Simulation summary

* Mn3Ag2Al5 (space group P4/mmm): rSCAN average DOS within approximately ±0.2 eV of the Fermi level 0.398 states/eV per atom, spin polarization ratio near the Fermi energy -18.49 %, largest local spin magnetic moment μ$_{spin}$ 2.739 Bohr magnetons
* TiNbCN (space group #160), at the lattice parameters of ZrNbCN: r2SCAN meta-GGA average DOS within approximately ±0.2 eV of the Fermi level 0.401 states/eV per atom, mean Fermi velocity ⟨v$_F$⟩ 5.441 10⁵ m/s
* ordered Pd$_2$Ge$_{0.5}$Si$_{0.5}$ (space group #187), pressurized to 2.5 GPa: GGA-PBEsol atomic volume 14.1 Å³/atom
* MnCuZnAl (space group P4mm), +1.12% shear strain between [100] and [001]: GGA-PBE net spin moment 0.60 μ_B/atom
* ordered Ge$_{0.5}$Si$_{0.5}$O$_2$ (space group #65), (001) biaxial strain, ε = -1.5%: PET-OMat-S+D3(BJ) (machine-learned potential) atomic volume 8.5 Å³/atom
* w-AlN: GGA-PBE calculated lowest direct bandgap 4.034 eV; vs measured: band gap = 6.28 eV (hexagonal, 0 K)
* Ru$_2$B$_3$ (space group #194): r2SCAN meta-GGA a-axis lattice constant 2.910 angstrom, cell parameter along the c axis 12.78 angstrom, crystallographic density D$_x$ 8.313 g/cm^3, average nearest-neighbour interatomic distance 2.051 angstrom, shortest bond length from B to its first coordination sphere 1.853 angstrom, distance from B to its farthest first-shell neighbor 2.191 angstrom; vs measured: a = 2.905, c = 12.81 Å (hexagonal), density = 8.32 g/cm³ (hexagonal, theoretical density from lattice)
* fcc Pd: EAM (force field) Voigt–Reuss–Hill shear modulus 49.39 GPa, Young's modulus E in the Hill approximation 136.6 GPa, C$_{11}$ 232.8 GPa, C$_{12}$ 175.7 GPa, C$_{44}$ 71.30 GPa; vs measured: shear modulus = 44 GPa (fcc), Young's modulus = 113 GPa (polycrystal, 291 K, cast, static or longitudinal vibrations), C11 = 222.13 GPa (single crystal, 293 K, ultrasonic), C12 = 177.1 GPa (single crystal, 293 K, ultrasonic), C44 = 71.6 GPa (single crystal, 298 K)